| compound | symmetry | case | functional | remark | result |
|---|---|---|---|---|---|
| NaAgIn2Te4 | I-42m | - | DFT-r2SCAN | - | hole mass (harmonic mean over directions) 0.300 m_e |
| Ge2Sb4STe7 | Pm | - | DFT-r2SCAN | - | hole mass (harmonic mean over directions) 0.418 m_e |
| WMo4S4Se6 | Cm | - | r2SCAN+D3(BJ) | - | hole mass (harmonic mean over directions) 0.836 m_e |
| Cd2Zn4S2TeSe3 | Cm | - | mTASK | - | hole mass (harmonic mean over directions) 0.361 m_e |
| Bi3SbO2S4 | Cm | - | DFT-r2SCAN | - | hole mass (harmonic mean over directions) 0.626 m_e; median energy of the optical transitions 4.030 eV; energy of mixing from Bi2OS2 and Sb2OS2 in the Cmc21 structure -9.62 meV/atom |
| In2Ga4Te3S3 | Cm | - | r2SCAN+D3(BJ) | - | hole mass (harmonic mean over directions) 0.686 m_e |
| CsTaAsPO8 | Cm | - | DFT-HSE06 | doubtful: two programs disagree under PBEsol | hole mass (harmonic mean over directions) 4.277 m_e |
| K3Na3Bi2 | P3m1 | - | DFT-r2SCAN | - | hole mass (harmonic mean over directions) 0.558 m_e |
| NaCaClBr2 | Cmcm | - | SCAN+rVV10 | - | hole mass (harmonic mean over directions) 1.414 m_e |
| Cs2SnBr4I2 | I4/mmm | - | DFT-HSE06 | doubtful | hole mass (harmonic mean over directions) 1.128 m_e |
| ScGaAlP3 | C222 | - | DFT-PBEsol | doubtful | hole mass (harmonic mean over directions) 0.655 m_e |
| Be2HgZn3S6 | C2 | - | DFT-r2SCAN | - | hole mass (harmonic mean over directions) 0.510 m_e |
| orthorhombic YInO3 | - | - | DFT-r2SCAN | - | hole mass (harmonic mean over directions) 1.191 m_e |
| In2Ga4Te5Se | Cm | - | r2SCAN+D3(BJ) | - | hole mass (harmonic mean over directions) 0.373 m_e |
| MgZnTe2 | Fdd2 | - | DFT-r2SCAN | - | hole mass (harmonic mean over directions) 0.337 m_e |
| AlVNb2O8 | Cm | - | DFT-r2SCAN | doubtful | hole mass (harmonic mean over directions) 3.988 m_e |
| Al3GaSbAs3 | R3m | - | DFT-r2SCAN | - | hole mass (harmonic mean over directions) 0.203 m_e; shear modulus (Hill average) 41.62 GPa; Young's modulus (Hill average) 104.0 GPa; energy of mixing from Al3GaSb4 and Al3GaAs4 in the P-43m structure 31.52 meV/atom; Poisson's ratio (Hill average) 0.249; Vickers hardness (empirical estimate) 6.284 GPa |
| Pb3Ti2SnO9 | Cm | - | DFT-r2SCAN | - | hole mass (harmonic mean over directions) 0.665 m_e |
| PbCdBr2I2 | C2/m | sheet, 2 layers | PBEsol+D3(BJ) | doubtful | hole mass (harmonic mean over directions) 0.743 m_e |
| InAl3P3Sb | Pm | - | DFT-r2SCAN | - | hole mass (harmonic mean over directions) 0.260 m_e; shear modulus (Hill average) 40.63 GPa; Young's modulus (Hill average) 102.9 GPa; Poisson's ratio (Hill average) 0.266; Vickers hardness (empirical estimate) 6.136 GPa; longitudinal speed of sound in a polycrystal 5.964 km/s |
| Ga2SSe2 | Cm | - | DFT-r2SCAN | - | hole mass (harmonic mean over directions) 0.818 m_e |
| BaSrGe2N4 | I-4 | - | AM05 | - | hole mass (harmonic mean over directions) 0.999 m_e |
| TlAuI6 | C2/m | - | vdW-DF2 | - | hole mass (harmonic mean over directions) 1.055 m_e |
| RbTlCdSe2 | C2/m | - | DFT-r2SCAN | - | hole mass (harmonic mean over directions) 1.042 m_e |
| ScAlV2O8 | I-4m2 | - | TM | - | hole mass (harmonic mean over directions) 2.442 m_e |
| Ba2Ca2SbBiS | I4mm | - | r2SCAN+SOC | - | hole mass (harmonic mean over directions) 0.190 m_e |
| Rb2NaZrOF5 | I4mm | - | DFT-r2SCAN | doubtful | hole mass (harmonic mean over directions) 3.775 m_e |
| K2Li2SnTe4 | Fmm2 | - | DFT-r2SCAN | - | hole mass (harmonic mean over directions) 0.656 m_e |
| Ba3Si2GeO9 | R-3m | - | SCAN+rVV10 | - | hole mass (harmonic mean over directions) 1.630 m_e |
| BaPbSr2Hf2S8 | Amm2 | - | r2SCAN+SOC | doubtful | hole mass (harmonic mean over directions) 0.971 m_e |
| BaMg2Ti2O7 | Cmm2 | - | optPBE-vdW | doubtful | hole mass (harmonic mean over directions) 1.571 m_e |
| Re2SSe2Te | P-1 | 2D form, number of layers: 2 | r2SCAN+D3(BJ) | - | hole mass (harmonic mean over directions) 1.039 m_e |